compound & space group & theory & theoretical smallest direct gap [eV] \\
\hline
Ga$_{2}$AlAs$_{3}$ & P31m, No. 157 & MN15-L & 1.695 \\